Calculated properties

[PBE0-D3(BJ)//ωB97X-D3(BJ)] gas-phase dissociation BEtCl2 → BEtCl + Cl (remark: not checked against measurements): bond dissociation energy at 0 K = 5.15 eV
[PBE0-D3(BJ)//ωB97X-D3(BJ)] gas-phase dissociation GaMeF2 → GaMeF + F (remark: not checked against measurements): bond dissociation energy at 0 K = 5.32 eV
[B2GP-PLYP-D3(BJ)//ωB97X-D3(BJ)] the gas-phase dissociation EtCpH → EtCp + H, parent molecule: 1-ethylcyclopentadiene (remark: not checked against measurements): bond dissociation energy at 0 K = 3.36 eV
[ωB97M-V//ωB97X-D3(BJ)] Bi(SH)2 + SH dissociation channel of the isolated Bi(SH)3 molecule (remark: not checked against measurements): bond dissociation energy at 0 K = 2.28 eV